First-principles data

- 4H-SiC (space group P63mc), vanadium (V, which isn't a vacancy) on Si's site, 4H polytype, charge -1, spin 1, on the quasi-cubic site of Si, about C3v symmetry, nucleus: Si with 4 C at 1.88 to 1.90 Å, 4.39 Å from the atom with the most spin, mean of 3 alike: PBEsol on HSE06 geometries (remark: the isotropic part lacks core polarization) isotropic ²⁹Si hyperfine coupling a -1.43 MHz, axial ²⁹Si hyperfine coupling b (A∥ = a + 2b) -0.17 MHz